Calculated properties

## Hg2Zn2S3Te (#8)
DFT-LDA results
remark: doubtful: it includes the strain energy of another functional's geometry
formation energy per atom: -0.5 eV/atom

## PtCo2Pd (#156)
EAM (force field) results
remark: without LO-TO splitting
highest-frequency Γ mode without LO–TO splitting: 290 cm⁻¹

## Ti4CoGa3 (Pmm2), on the lattice of Zr4CoGa3
r2SCAN meta-GGA results
mean NN distance: 2.595 Å
average distance from the Ti site to its 7 nearest neighbors: 2.841 Å

## PdCrO4 (#65), spins 120° spiral
GGA-PBEsol results
calculated electronic band gap: 0.0 eV

## CdAl4P4S (#160)
GGA-PBEsol results
V/N: 21 Å³/atom

## PCl2 (P-1)
rev-vdW-DF2 results
V/N: 27 Å³/atom

## CuAu-ordered Ga2PAs, -1% biaxial strain in the (001) plane
r²SCAN+rVV10 results
calculated lowest direct bandgap: 1.609 eV
experiment: GaP0.5As0.5 (alloy, F-43m): smallest direct gap 2.04 eV (polycrystal, 1e+17 carriers per cm³, 300 K, electroreflectance)

## TaOBr2I (C2/m)
GW (G0W0 from HSE06) results
calculated electronic band gap: 3.2 eV